r²SCAN run on BaAlGeF (space group P4/nmm), (101) surface, 11.6 Å film finished: surface energy σ = 0.70 J m-2
r2SCAN+SOC run on Mg₂Y (space group I4₁/amd), zirconium atom occupying an yttrium lattice site, 1 in 8 (remark: doubtful: it includes the strain energy of another functional's geometry) finished: substitution energy = 0.58 eV
SevenNet-l3i5+D3(BJ) (machine-learned potential) run on Sn₂Ge₂S₃Se₅ (space group P3m1), aluminum atom occupying a tin lattice site (next to 6 Se), 1 in 6 finished: substitution energy = -0.89 eV
MACE-MPA-0 (machine-learned potential) run on K₂Pb₂AsSb (space group P3m1) finished: enthalpy of formation = -0.31 eV/atom
GGA-PBEsol run on SnSe2, sheet finished: E_vac − E_CBM = 5.24 eV
DD-PBE0 run on Li₂ThTl₂S₄ (space group C2/m) finished: computed width of the largest electronic gap close to EF = 2.830 eV, computed E_LUMO − E_HOMO = 2.830 eV
r²SCAN run on FeRh₅Ga₄ (1 0 1) (space group P4/mmm), 11.7 Å film finished: nearest-neighbor distance averaged over all atoms = 2.523 Å, slab thickness d between the centres of the outermost atoms = 10.93 Å, minimum nearest-neighbour distance = 2.441 Å
PET-MAD-S 1.6 (machine-learned potential) run on Rh₃Cu₇ (1 1 0) (space group C2/m), 10.5 Å film finished: surface energy σ = 2.09 J m-2